When the reaction Hf* + F* + CH3OH(g) → Hf(OCH3)* + HF(g) at a top Hf atom (originally bonded to 6 F; already out on the surface, 6.3 Å from its lattice site) on fluorinated monoclinic HfO2(-111) surface at a F coverage of 18.3 nm⁻² (in a rebuilt form of the surface, 1.31 nm² cell) is calculated with r2SCAN+rVV10 (remark: not checked against measurements; includes a rearrangement of the surface; the surface has many rebuilt forms, and lower ones may exist; the surface is metastable, as it has a lower form), the ΔE of ligand uptake is 0.01 eV.
When a Zn atom (bonded to 4 O; 2.90 Å from the defect) at an O vacancy holding two H (charge +2; as one H on metal and a hydroxyl; the missing O was bonded to 2 Ga and 1 Zn; nearest metals Ga at 1.5 Å, Zn at 2.4 Å, Ga at 2.5 Å, Zn at 3.1 Å and Zn at 3.3 Å) in amorphous GaZnO_x (Ga/Zn = 1/1) is calculated with r2SCAN (remark: not checked against measurements; a learned potential made the glass; without the cell's charged background, about 0.2 eV higher per unit of positive charge; with the core hole its sign may differ), the initial-state Zn 1s core-level binding energy shift relative to the Zn average in the defect-free film is 0.00 eV and the ΔEB(Zn 1s, initial state) with respect to the same site in the defect-free cell is 0.20 eV.
When a freestanding [100]-oriented nanowire, 1.86 nm in diameter, of AsTa in I4_1md, tetragonal (54 atoms per repeat, as Ta27As27, 300 K, current along the wire) is calculated with PBEsol on rescaled r2SCAN geometries (remark: not checked against measurements; partly reconstructed from the ideal cut), the G_ball (ΔEF = -0.2 eV) is 8.77 G₀, the G_ball (ΔEF = -0.1 eV) is 7.25 G₀, the G_ball (ΔEF = +0.1 eV) is 7.68 G₀ and the G_ball (ΔEF = +0.2 eV) is 9.42 G₀.
When polar o-HfO2 with 6.25% of the cations replaced by Mg and 3.12% of the O sites left vacant as compensation ((111) film at 0% biaxial strain, one quasi-random Hf30Mg2O62 cell, lowest unconstrained path found for polarization reversal in 32 formula units) is calculated with HSE06 on r2SCAN+rVV10 geometries, the theoretical band gap (at the transition state) is 5.94 eV.